Calculated properties

* silicon vacancy (V_Si) near the interface of SiO2 with (001)-oriented Si0.75Ge0.25 coherently strained to silicon, 8.9 Å into the Si0.75Ge0.25 from interface 2, at a site bonded to 1 Ge + 3 Si: TASK (remark: one site in one model; a nearby site is lower; a lower state of another sort isn't counted; not converged with the cell's size; the same calculation in HSE06 missed its lab check) thermodynamic charge transition level ε(0/-1) referenced to the Si0.75Ge0.25 valence band maximum 0.20 eV, thermodynamic charge transition level ε(-1/-2) referenced to the Si0.75Ge0.25 valence band maximum 0.45 eV
* interstitial hydrogen close to the interface of a HfO2/SiO2 bilayer on (001)-oriented Si0.75Ge0.25 biaxially strained to the Si lattice constant, 6.6 Å into the Si0.75Ge0.25 from interface 4, the lower (001) face of Si0.75Ge0.25 against SiO2, bonded to 2 Si at charge +1, bonded to 1 Si at charge -1: r2SCAN meta-GGA (remark: one site in one model; a metastable level in HSE06; the same calculation in HSE06 missed its lab check) thermodynamic charge transition level ε(+1/0) referenced to the Si0.75Ge0.25 valence band maximum 0.42 eV, thermodynamic charge transition level ε(0/-1) referenced to the Si0.75Ge0.25 valence band maximum 0.17 eV